## Ag2Au6Al in Immm
DFT (r2SCAN) results
remark: doubtful: the cell and its end members may not have kept one structure
energy of mixing from Ag8Al and Au8Al in the I4/mmm structure: -46.03 meV/atom